Calculated properties

At the r2SCAN on HSE06 geometries level, a Pd substitutional on Si in β-trisilicon tetranitride (charge -2, spin 1, about Cs symmetry, nucleus: Pd with 4 N at 2.03 to 2.06 Å, part of the defect and with the most spin) (remark: transition-metal guests' couplings missed their lab check; the orbital term is left out, and may be large) shows an isotropic ¹⁰⁵Pd hyperfine coupling a of 56.9 MHz and an axial ¹⁰⁵Pd hyperfine coupling b (A∥ = a + 2b) of -9.88 MHz.